1. reaction between adsorbed cyclo[C(CH(CH3)2)CH(O)CHC(CH2)CHCH] and adsorbed O that yields adsorbed cyclo[C(C(CH3)2)CH(O)CHC(CH2)CHCH] and OH on Ru(0001): harmonic transition-state theory on optB88-vdW//rev-vdW-DF2 (remark: the same calculation in rev-vdW-DF2 missed its lab check on barriers) log10 of the forward reaction rate per site in s⁻¹ at unit coverages and 200 °C -3.2, log10 of the forward reaction rate per site in s⁻¹ at unit coverages and 300 °C -0.3, log10 of the forward reaction rate per site in s⁻¹ at unit coverages and 400 °C 1.7, log10 of the reverse rate constant in s⁻¹ at 300 °C, per site at unit coverages 6.0